{"compound": "CoGaMn₂", "space_group": "P4mm", "system": "constrained to the Mn₂CoAl lattice", "method": "DFT-PBEsol", "remark": "doubtful", "lowest ω_opt(Γ) (< 0 if imaginary) [cm⁻¹]": 188.9}
{"compound": "LiRb2TeF", "space_group": "P4/mmm", "method": "SevenNet-l3i5 (machine-learned potential)", "lowest ω_opt(Γ) (< 0 if imaginary) [cm⁻¹]": -319.2}
{"compound": "AsB₄N₂P", "space_group": "P3m1", "system": "[112̄0], [0001] shear strain component = +2.25%", "method": "DFT-r2SCAN", "lowest ω_opt(Γ) (< 0 if imaginary) [cm⁻¹]": 132.5}
{"compound": "CaGa₂N₄Si", "space_group": "I4̄2m", "method": "DFT-r2SCAN", "lowest ω_opt(Γ) (< 0 if imaginary) [cm⁻¹]": 199.2, "mean electronic dielectric constant ε_∞": 5.341, "directionally averaged long-wavelength refractive index": 2.311, "optical birefringence (extraordinary minus ordinary)": -0.053}
{"compound": "CdCl₃Rb", "space_group": "P6₃/mmc", "system": "+0.75% biaxial strain parallel to (101̄0)", "method": "DFT-HSE06", "lowest ω_opt(Γ) (< 0 if imaginary) [cm⁻¹]": -27.67}
{"compound": "GaHf₄Pb", "space_group": "I422", "method": "DFT-r2SCAN", "lowest ω_opt(Γ) (< 0 if imaginary) [cm⁻¹]": 53.34}
{"compound": "LaSe₃Y", "space_group": "Pnma", "method": "PET-OMat-S+D3(BJ) (machine-learned potential)", "lowest ω_opt(Γ) (< 0 if imaginary) [cm⁻¹]": 23.03}
{"compound": "SeTeZn₂", "space_group": "P3m1", "method": "GAM", "lowest ω_opt(Γ) (< 0 if imaginary) [cm⁻¹]": 33.46}